{"formula": "Ba₂CeWO₆", "sg": "P1̄", "xc": "DFT-HSE06", "maximum absolute local magnetic moment on Ce (atomic-sphere integration) [Bohr magnetons]": 0.93, "maximum absolute local magnetic moment on W (atomic-sphere integration) [Bohr magnetons]": 0.40}
{"formula": "Cr₃(P₂O₇)₂", "sg": "P1̄", "xc": "DFT-HSE06", "maximum absolute local magnetic moment on Cr (atomic-sphere integration) [Bohr magnetons]": 3.07}
{"formula": "K₄Pa₃Si₄O₁₇", "sg": "C2/m", "xc": "DFT-HSE06", "maximum absolute local magnetic moment on Pa (atomic-sphere integration) [Bohr magnetons]": 0.74}
{"formula": "CoICl", "sg": "Pna2₁", "xc": "DFT-HSE06", "maximum absolute local magnetic moment on Co (atomic-sphere integration) [Bohr magnetons]": 2.56}
{"formula": "Cu₂Se₃O₆", "sg": "P1̄", "xc": "DFT-HSE06", "maximum absolute local magnetic moment on Cu (atomic-sphere integration) [Bohr magnetons]": 0.70, "maximum absolute local magnetic moment on O (atomic-sphere integration) [Bohr magnetons]": 0.16}
{"formula": "BaWF₆", "sg": "C2/m", "xc": "DFT-HSE06", "maximum absolute local magnetic moment on W (atomic-sphere integration) [Bohr magnetons]": 0.92}
{"formula": "Rb₄NiSbCl₁₂", "sg": "Cmmm", "xc": "DFT-HSE06", "maximum absolute local magnetic moment on Ni (atomic-sphere integration) [Bohr magnetons]": 1.08}
{"formula": "Sr₂LuFeO₆", "sg": "Fm3̄m", "xc": "DFT-HSE06", "maximum absolute local magnetic moment on Fe (atomic-sphere integration) [Bohr magnetons]": 2.70}
{"formula": "NaLiUF₆", "sg": "P4₂nm", "xc": "DFT-HSE06", "maximum absolute local magnetic moment on U (atomic-sphere integration) [Bohr magnetons]": 1.66}
{"formula": "Ba6ZnMn2Cl6F12", "sg": "P-3", "xc": "DFT-HSE06", "maximum absolute local magnetic moment on Mn (atomic-sphere integration) [Bohr magnetons]": 4.28}
{"formula": "LiSrFeF₆", "sg": "P2₁/c", "xc": "DFT-HSE06", "maximum absolute local magnetic moment on Fe (atomic-sphere integration) [Bohr magnetons]": 4.09, "maximum absolute local magnetic moment on F (atomic-sphere integration) [Bohr magnetons]": 0.10}
{"formula": "Rb₂PaF₆", "sg": "P4₂/mnm", "xc": "DFT-HSE06", "maximum absolute local magnetic moment on Pa (atomic-sphere integration) [Bohr magnetons]": 0.79}